Calculated properties

Formula; Space group; Functional; Result
Ge3F8; P2_1/c, #14; r2SCAN+rVV10; "rms displacement along one axis at 298 K (Ge) 0.117 Å; rms displacement along one axis at 298 K (F) 0.132 Å"
ZnCu2O4; Fd-3m, #227; r2SCAN; "rms displacement along one axis at 298 K (Cu) 0.060 Å; rms displacement along one axis at 298 K (Zn) 0.073 Å; rms displacement along one axis at 298 K (O) 0.070 Å"
Cs2AuH5; I4mm; r2SCAN; "rms displacement along one axis at 298 K (Cs) 0.188 Å; rms displacement along one axis at 298 K (Au) 0.168 Å; rms displacement along one axis at 298 K (H) 0.235 Å"
CaMn2Sb2; P-3m1; r2SCAN+rVV10; "rms displacement along one axis at 298 K (Ca) 0.110 Å; rms displacement along one axis at 298 K (Mn) 0.108 Å; rms displacement along one axis at 298 K (Sb) 0.098 Å"
ZrRh2Ba3O9; P6_3/mmc, #194; r2SCAN; "rms displacement along one axis at 298 K (Ba) 0.086 Å; rms displacement along one axis at 298 K (Rh) 0.054 Å; rms displacement along one axis at 298 K (Zr) 0.058 Å; rms displacement along one axis at 298 K (O) 0.086 Å"
Li5Pt2H9; I4/mcm; r2SCAN; "rms displacement along one axis at 298 K (Li) 0.173 Å; rms displacement along one axis at 298 K (Pt) 0.098 Å; rms displacement along one axis at 298 K (H) 0.187 Å"
orthorhombic Y2TiO5; Pnma; r2SCAN; "rms displacement along one axis at 298 K (Y) 0.064 Å; rms displacement along one axis at 298 K (Ti) 0.059 Å; rms displacement along one axis at 298 K (O) 0.078 Å"
Ni2Co; Immm, #71; r2SCAN; "rms displacement along one axis at 298 K (Co) 0.063 Å; rms displacement along one axis at 298 K (Ni) 0.064 Å"
ZnF3; R-3c, #167; r2SCAN; "rms displacement along one axis at 298 K (Zn) 0.082 Å; rms displacement along one axis at 298 K (F) 0.119 Å"
Al2TeS2; I4_1md, #109; r2SCAN+rVV10; "rms displacement along one axis at 298 K (Al) 0.105 Å; rms displacement along one axis at 298 K (Te) 0.125 Å; rms displacement along one axis at 298 K (S) 0.103 Å"
MoCu2Se4; I-42m, #121; r2SCAN+rVV10; "rms displacement along one axis at 298 K (Cu) 0.123 Å; rms displacement along one axis at 298 K (Mo) 0.092 Å; rms displacement along one axis at 298 K (Se) 0.117 Å"
MgCaBaP2; Cmc2_1, #36; r2SCAN+rVV10; "rms displacement along one axis at 298 K (Ba) 0.107 Å; rms displacement along one axis at 298 K (Ca) 0.098 Å; rms displacement along one axis at 298 K (Mg) 0.097 Å; rms displacement along one axis at 298 K (P) 0.093 Å"
InNiTb; P-62m, #189; r2SCAN; "rms displacement along one axis at 298 K (Tb) 0.091 Å; rms displacement along one axis at 298 K (Ni) 0.099 Å; rms displacement along one axis at 298 K (In) 0.090 Å"
MgCu2O4; R3m, #160; r2SCAN; "rms displacement along one axis at 298 K (Cu) 0.068 Å; rms displacement along one axis at 298 K (Mg) 0.075 Å; rms displacement along one axis at 298 K (O) 0.078 Å"
Pt2ZrMgSb2; I-42d, #122; r2SCAN; "rms displacement along one axis at 298 K (Mg) 0.092 Å; rms displacement along one axis at 298 K (Zr) 0.064 Å; rms displacement along one axis at 298 K (Pt) 0.072 Å; rms displacement along one axis at 298 K (Sb) 0.069 Å"
GdTlTe2; R-3m, #166; r2SCAN+rVV10; "rms displacement along one axis at 298 K (Tl) 0.155 Å; rms displacement along one axis at 298 K (Gd) 0.104 Å; rms displacement along one axis at 298 K (Te) 0.107 Å"